Computed values

At the PBE0-D3(BJ) level, the gas-phase reaction GeCl2(OH2) → GeCl2 + H2O shows a reactant Ge-O distance to the leaving group of 2.232 Å, a total Wiberg-Mayer bond order to the dissociating ligand of 0.33, a relaxed stretching force constant of the bond being broken of 44 N/m, a Σq_Bader over the atoms of the leaving ligand, reactant state of 0.06 e and a De to unrelaxed fragments of 67 kJ mol⁻¹.
According to PBE0-D3(BJ), gaseous Ge(CF3)4 has a dipole moment μ of 0.00 D, an ε_HOMO of -10.18 eV, a theoretical frontier orbital energy gap of 9.69 eV, a vibrational zero-point energy of 148.4 kJ mol⁻¹, an absolute entropy at 298 K (standard state) of 560 J/(mol K) and a harmonic frequency of the mode with the highest IR intensity of 1193 cm-1.
According to ωB97X-D3(BJ), the gas-phase oxidative addition CoCp(CO) + CH3OH → CoH(CH3O)Cp(CO) has a ΔS‡(298 K, 1 bar) relative to separated reactants on the singlet surface of -184.7 J/(mol K) and a ZPVE term in the enthalpy barrier for the singlet channel with respect to infinitely separated reactants of -2.6 kJ mol⁻¹.
At the r²SCAN level, an O atom (bonded to 2 In and 1 Zn; 3.30 Å from the defect) at an O vacancy holding one H (charge -1; as H on metal; the missing O was bonded to 2 Ga and 1 Zn; nearest metals Zn at 1.5 Å, Ga at 1.7 Å, Ga at 2.1 Å, In at 3.3 Å and In at 3.8 Å) in low-density amorphous structure of InGaZnO4 at 5.24 grams per cubic centimetre (remark: not checked against measurements; a learned potential made the glass; metals trap two of the electrons, and in HSE06 such forms are almost never as stable as charge +1; without the cell's charged background, about 0.2 eV higher per unit of positive charge; with the core hole its sign may differ) shows an initial-state O 1s core-level binding energy shift relative to the O average in the defect-free film of -0.59 eV and an initial-state O 1s core-level shift (CLS) from the same atom's binding energy in the pristine structure of 0.02 eV.
At the r2SCAN+rVV10 level, single Al atom on freestanding 1H-WS2 monolayer with an S divacancy formed by removing the top and bottom S atoms of one column (at the relaxed adatom position) (remark: this method missed its lab check) shows a distance from the sheet's mid-plane of 2.10 Å.
At the transition-state theory on rev-vdW-DF2//r2SCAN+rVV10 level, Hf(NO3)4 adsorbed on a full inhibitor layer of bis(dimethylamino)dimethylsilane (bound by SiMe2(NMe2)2 + H* → SiC4H12N* + C2H7N; 2.1 per nm²), less one molecule per cell, on amorphous SiO2 with 4.1×10¹⁴ OH/cm² (supercell area 1.45 nm², p_gas = 10 Pa) (remark: not checked against measurements; one patch of a glass that a learned potential made; the reference layer relaxed to a lower form; the slab has a lower form; with estimated vibrations) shows a log10 of the equilibrium fractional coverage of the molecular (non-dissociated) precursor state at 250 °C, ignoring its reactions of -8.5.
According to ωB97M-V//PBE0-D3(BJ), the gas-phase reaction CoCl2(PH3) → CoCl2 + PH3 (remark: this method missed its lab check) has a bond dissociation enthalpy (BDE) at 298 K of 56.8 kJ mol⁻¹, a Gibbs free energy of reaction at 298 K and 1 bar of 24 kJ mol⁻¹, a Gibbs free energy of reaction at 500 K and 1 bar of 1 kJ mol⁻¹ and a Gibbs free energy of reaction at 700 K and 1 bar of -23 kJ mol⁻¹.
At the HSE06 on r2SCAN+rVV10 geometries level, polar orthorhombic (Pca21) Hf0.5Zr0.5O2 with Ca on 3.12% of the cation sites and compensating vacancies on 1.56% of the O sites (clamped to the polar phase's (111) plane at +3% biaxial strain, in its own lowest orientation, one quasi-random Zr16Hf15CaO63 cell) (remark: not checked against measurements) shows a HOMO energy relative to the polar Pca2_1 film, anion-aligned of 0.00 eV and a conduction-band offset relative to the polar Pca21 film (anion-aligned) of 0.00 eV.
According to PBEsol on r2SCAN+rVV10 geometries, Sr-site-substituted SrTiO3 in the perovskite structure (1 Ba per 4 f.u.) ((001) film, -1% epitaxial strain, P4mm structure, pseudocubic cell with a ≤ b) (remark: this method missed its lab check; for one orientation of the dopants) has a high-frequency dielectric constant along a of 6.31, a b-axis optical permittivity of 6.31 and an electronic (ion-clamped) permittivity along c of 5.83.
At the ωB97M-V//ωB97X-D3(BJ) level, gaseous VI4 (name: vanadium tetraiodide) shows an E(cation, optimized) − E(cation, neutral geometry) of -0.06 eV and a ΔE_relax (anion, neutral geometry → anion geometry) of -0.45 eV.
At the r²SCAN level, wurtzite Ga0.75Sc0.25N with Gd on 8.33% of the cation sites (stress-free, one quasi-random Ga32Sc12Gd4N48 cell) (remark: not checked against measurements) shows a vL along c at constant D of 6.73 km s⁻¹.
According to ωB97M-V/SMD//B3LYP-D4, ethylenediamine-promoted Si–O bond hydrolysis of the SiO2 cluster model Si(OH)2F-OSi(OH)3 in water (3 added explicit waters, c(etchant) = 1 mol/L, along the associative path) (remark: this method missed its lab check) has a free energy of the pre-reaction complex with respect to the isolated reactants at 25 °C of -16.2 kJ mol⁻¹, a free energy of TS1 (Si–O formation with H transfer) relative to the isolated reactants at 25 °C of 19.7 kJ mol⁻¹, a free energy of the adduct intermediate relative to the isolated reactants at 25 °C of -11.4 kJ mol⁻¹, a ΔG(separated reactants → TS2) for Si–O bond cleavage with transfer of hydrogen at 25 °C of 21.2 kJ mol⁻¹ and a Gibbs free energy change from the separated reactants to the product complex at 25 °C of -1.4 kJ mol⁻¹.